BiHf2SbSc2 (space group I4mm, no. 107) by DFT-r2SCAN → interband contribution to ε_2 at 3 eV 15, interband contribution to ε_2 at 5 eV 12
Fe3Ge2Ti2 (space group R3m, no. 160) by DFT-r2SCAN → interband contribution to ε_2 at 0.5 eV 40, interband contribution to ε_2 at 0.75 eV 42, interband contribution to ε_2 at 1 eV 32, interband contribution to ε_2 at 1.25 eV 27, interband contribution to ε_2 at 1.5 eV 25, interband contribution to ε_2 at 2 eV 23
Ru3Al2B2 (space group Cmmm) by DFT-r2SCAN → interband contribution to ε_2 at 0.5 eV 39, interband contribution to ε_2 at 0.75 eV 27, interband contribution to ε_2 at 1 eV 24, interband contribution to ε_2 at 1.25 eV 21, interband contribution to ε_2 at 1.5 eV 16, interband contribution to ε_2 at 2 eV 16
AuLa2NNi (space group P4/mmm, no. 123) by DFT-r2SCAN → interband contribution to ε_2 at 3 eV 5.8, interband contribution to ε_2 at 5 eV 5.7
Ag8BiSe6 (space group R-3, no. 148) by DFT-r2SCAN → interband contribution to ε_2 at 3 eV 13, interband contribution to ε_2 at 5 eV 7.4
Ge2NiY (space group Immm, no. 71) by DFT-r2SCAN → interband contribution to ε_2 at 3 eV 15, interband contribution to ε_2 at 5 eV 11
SrLaAg2 (space group Amm2) by DFT-r2SCAN → interband contribution to ε_2 at 0.5 eV 80, interband contribution to ε_2 at 0.75 eV 55, interband contribution to ε_2 at 1 eV 31, interband contribution to ε_2 at 1.25 eV 20, interband contribution to ε_2 at 1.5 eV 11, interband contribution to ε_2 at 2 eV 8.6
Mg2NiSi (space group P63/mmc, no. 194) by DFT-r2SCAN → interband contribution to ε_2 at 3 eV 20, interband contribution to ε_2 at 5 eV 7.7
Au6Mg3Sr2 (space group R-3c, no. 167) by DFT-r2SCAN → interband contribution to ε_2 at 3 eV 5.8, interband contribution to ε_2 at 5 eV 4.4
LaCu13 (space group Fm-3c) by DFT-r2SCAN → interband contribution to ε_2 at 3 eV 13, interband contribution to ε_2 at 5 eV 4.2
AlGa5Y2 (space group I4/mmm, no. 139) by DFT-r2SCAN → interband contribution to ε_2 at 0.5 eV 48, interband contribution to ε_2 at 0.75 eV 18, interband contribution to ε_2 at 1 eV 15, interband contribution to ε_2 at 1.25 eV 29, interband contribution to ε_2 at 1.5 eV 46, interband contribution to ε_2 at 2 eV 35
Cu4Se3 (space group Fd-3m, no. 227) by DFT-r2SCAN → interband contribution to ε_2 at 3 eV 4.9, interband contribution to ε_2 at 5 eV 7.5
Er2PbPd2 (space group P4/mbm, no. 127) by DFT-r2SCAN → interband contribution to ε_2 at 3 eV 14, interband contribution to ε_2 at 5 eV 6.5
DyMg3 (space group Fm-3m, no. 225) by DFT-r2SCAN → interband contribution to ε_2 at 3 eV 14, interband contribution to ε_2 at 5 eV 3.9
FeGa12Sc4 (space group Im-3m, no. 229) by DFT-r2SCAN → interband contribution to ε_2 at 0.5 eV 99, interband contribution to ε_2 at 0.75 eV 55, interband contribution to ε_2 at 1 eV 55, interband contribution to ε_2 at 1.25 eV 44, interband contribution to ε_2 at 1.5 eV 31, interband contribution to ε_2 at 2 eV 23
Ag5Pd6S (space group Immm, no. 71) by DFT-r2SCAN → interband contribution to ε_2 at 3 eV 11, interband contribution to ε_2 at 5 eV 5.3
As3Pd6Y2 (space group P-62m, no. 189) by DFT-r2SCAN → interband contribution to ε_2 at 3 eV 10, interband contribution to ε_2 at 5 eV 5.7
AlB8NbTi2 (space group P6/mmm, no. 191) by DFT-r2SCAN → interband contribution to ε_2 at 3 eV 13, interband contribution to ε_2 at 5 eV 9.5
Ni4CBi2 (space group I4/mmm) by DFT-r2SCAN → interband contribution to ε_2 at 0.5 eV 64, interband contribution to ε_2 at 0.75 eV 44, interband contribution to ε_2 at 1 eV 36, interband contribution to ε_2 at 1.25 eV 28, interband contribution to ε_2 at 1.5 eV 28, interband contribution to ε_2 at 2 eV 26
AgCa3Zn8 (space group R3m, no. 160) by DFT-r2SCAN → interband contribution to ε_2 at 0.5 eV 107, interband contribution to ε_2 at 0.75 eV 59, interband contribution to ε_2 at 1 eV 50, interband contribution to ε_2 at 1.25 eV 42, interband contribution to ε_2 at 1.5 eV 28, interband contribution to ε_2 at 2 eV 16
Ir2Nb2Sr (space group I4/mmm, no. 139) by DFT-r2SCAN → interband contribution to ε_2 at 3 eV 11, interband contribution to ε_2 at 5 eV 13
Ag2AlBa (space group R-3m, no. 166) by DFT-r2SCAN → interband contribution to ε_2 at 0.5 eV 38, interband contribution to ε_2 at 0.75 eV 21, interband contribution to ε_2 at 1 eV 17, interband contribution to ε_2 at 1.25 eV 15, interband contribution to ε_2 at 1.5 eV 15, interband contribution to ε_2 at 2 eV 7.1
CuIn4Pd15 (space group P4/mmm, no. 123) by DFT-r2SCAN → interband contribution to ε_2 at 3 eV 9.8, interband contribution to ε_2 at 5 eV 5.5
AlIr4Sn3Y2 (space group P-4m2, no. 115) by DFT-r2SCAN → interband contribution to ε_2 at 0.5 eV 60, interband contribution to ε_2 at 0.75 eV 41, interband contribution to ε_2 at 1 eV 26, interband contribution to ε_2 at 1.25 eV 22, interband contribution to ε_2 at 1.5 eV 18, interband contribution to ε_2 at 2 eV 15
AlFeHf4 (space group P4/mcc, no. 124) by DFT-r2SCAN → interband contribution to ε_2 at 0.5 eV 91, interband contribution to ε_2 at 0.75 eV 46, interband contribution to ε_2 at 1 eV 32, interband contribution to ε_2 at 1.25 eV 28, interband contribution to ε_2 at 1.5 eV 23, interband contribution to ε_2 at 2 eV 16
Hf2IrRh (space group Cmcm, no. 63) by DFT-r2SCAN → interband contribution to ε_2 at 3 eV 14, interband contribution to ε_2 at 5 eV 14
RuZn2Al (space group Immm) by DFT-r2SCAN → interband contribution to ε_2 at 0.5 eV 1.4, interband contribution to ε_2 at 0.75 eV 2.6, interband contribution to ε_2 at 1 eV 5.5, interband contribution to ε_2 at 1.25 eV 12, interband contribution to ε_2 at 1.5 eV 17, interband contribution to ε_2 at 2 eV 17
AuIrLa2Mg4 (space group Amm2, no. 38) by DFT-r2SCAN → interband contribution to ε_2 at 0.5 eV 64, interband contribution to ε_2 at 0.75 eV 43, interband contribution to ε_2 at 1 eV 30, interband contribution to ε_2 at 1.25 eV 25, interband contribution to ε_2 at 1.5 eV 23, interband contribution to ε_2 at 2 eV 21
Cr4TiW (space group F-43m, no. 216) by DFT-r2SCAN → interband contribution to ε_2 at 0.5 eV 57, interband contribution to ε_2 at 0.75 eV 33, interband contribution to ε_2 at 1 eV 25, interband contribution to ε_2 at 1.25 eV 32, interband contribution to ε_2 at 1.5 eV 35, interband contribution to ε_2 at 2 eV 54
SZr3 (space group Cmcm, no. 63) by DFT-r2SCAN → interband contribution to ε_2 at 0.5 eV 67, interband contribution to ε_2 at 0.75 eV 47, interband contribution to ε_2 at 1 eV 36, interband contribution to ε_2 at 1.25 eV 33, interband contribution to ε_2 at 1.5 eV 33, interband contribution to ε_2 at 2 eV 25
AgPd2Y3 (space group P4/mmm, no. 123) by DFT-r2SCAN → interband contribution to ε_2 at 0.5 eV 45, interband contribution to ε_2 at 0.75 eV 20, interband contribution to ε_2 at 1 eV 12, interband contribution to ε_2 at 1.25 eV 11, interband contribution to ε_2 at 1.5 eV 9.1, interband contribution to ε_2 at 2 eV 6.5
AlMn4V3 (space group Pmmm, no. 47) by DFT-r2SCAN → interband contribution to ε_2 at 3 eV 20, interband contribution to ε_2 at 5 eV 9.6